Computed values

Task: estimate the r2SCAN+rVV10 result for an N atom (bonded to 2 H and C, and to Si of the surface) of intact adsorbed aniline on clean (10-10) surface of β-Si3N4 (coverage 0.76 per nm²) (remark: at best metastable, as a reacted form is lower; a bond of the surface opens).
Answer: N-H bond distance 1.02 Å, N-C bond distance 1.46 Å, r(N_ads–Si_surf) 1.94 Å and height above the topmost non-hydrogen atom of the adsorbate-free surface 2.1 Å